{"compound": "V_O + N near the interface of a-HfO2 on a-InGa3Zn2O8", "system": "d_int = 1.4 Å (in a-InGa3Zn2O8, from interface #1)", "method": "HSE06", "remark": "one site in one model; the glass itself may hold the carrier; the passivant doesn't stay bonded at the defect; includes a wider rearrangement of the stack; its depth differs with its charge; this method missed its lab check", "transition level above valence band of amorphous InGa3Zn2O8 (+5/+4) [eV]": 2.48, "transition level above valence band of amorphous InGa3Zn2O8 (+4/+1) [eV]": 2.59}